Calculated properties

methylated a-SiO<sub>2</sub> slab modeling SiOCH, bearing 2.8 Si-CH<sub>3</sub> groups and 1.4 OH groups per nm², reaction CH3O3S* + H2 → MeSO3H + H* at a full inhibitor layer of methanesulfonic acid (bound by MeSO3H + OH* → CH3SO3* + H2O; 0.7 per nm²), 1.45 nm² supercell, gas pressure 10 Pa by transition-state theory on rev-vdW-DF2//r²SCAN+rVV10 (remark: r2SCAN+rVV10 missed its lab check on layers' densities and losses; one patch of a glass that a learned potential made; the slab may have a lower form) -> log10 of the net rate per site in s⁻¹ at 150 °C, for this reaction in the absence of competing ones -18.6, log10 of the net rate per site in s⁻¹ at 250 °C, for this reaction in the absence of competing ones -14.7, log10 of the net rate per site in s⁻¹ at 350 °C, for this reaction in the absence of competing ones -12.0, log10 of the net rate per site in s⁻¹ at 450 °C, for this reaction in the absence of competing ones -10.1